| Formula | Symmetry | Theory | Lowest zone-centre optic mode frequency (negative when imaginary) [cm-1] |
|---|---|---|---|
| Ag1 S1 Se1 Tl1 | I212121 | r2SCAN | 20.33 |